DFT results

DFT (r2SCAN) run on Mg4Ga5Sn (space group P4/mmm) finished: interband ε2 (0.5 eV) = 172, interband ε2 (0.75 eV) = 81, interband ε2 (1 eV) = 45, interband ε2 (1.25 eV) = 34, interband ε2 (1.5 eV) = 34, interband ε2 (2 eV) = 23
DFT (r2SCAN) run on ZrTi5Zn4 (space group P4/mmm) finished: interband ε2 (3 eV) = 11, interband ε2 (5 eV) = 5.3
DFT (r2SCAN) run on ZrTi2NiIr2Al3 (space group Amm2) finished: interband ε2 (0.5 eV) = 14, interband ε2 (0.75 eV) = 23, interband ε2 (1 eV) = 44, interband ε2 (1.25 eV) = 48, interband ε2 (1.5 eV) = 40, interband ε2 (2 eV) = 25
DFT (r2SCAN) run on TcIr (space group P-6m2) finished: interband ε2 (0.5 eV) = 22, interband ε2 (0.75 eV) = 33, interband ε2 (1 eV) = 34, interband ε2 (1.25 eV) = 20, interband ε2 (1.5 eV) = 32, interband ε2 (2 eV) = 58
DFT (r2SCAN) run on Ta4WMn (space group P4/mmm) finished: interband ε2 (0.5 eV) = 50, interband ε2 (0.75 eV) = 29, interband ε2 (1 eV) = 27, interband ε2 (1.25 eV) = 30, interband ε2 (1.5 eV) = 32, interband ε2 (2 eV) = 27
DFT (r2SCAN) run on Sc2HfZr3N6 (space group C2/m) finished: interband ε2 (3 eV) = 1.5, interband ε2 (5 eV) = 5.0
r2SCAN+rVV10 run on K3Pb2CeSe6 (space group C2/m) finished: interband ε2 (0.5 eV) = 0.61, interband ε2 (0.75 eV) = 2.5, interband ε2 (1 eV) = 2.3, interband ε2 (1.25 eV) = 3.3, interband ε2 (1.5 eV) = 3.1, interband ε2 (2 eV) = 4.2
DFT (r2SCAN) run on Ba2Au4AlSn3 (space group P-4m2) finished: interband ε2 (0.5 eV) = 43, interband ε2 (0.75 eV) = 31, interband ε2 (1 eV) = 21, interband ε2 (1.25 eV) = 19, interband ε2 (1.5 eV) = 19, interband ε2 (2 eV) = 17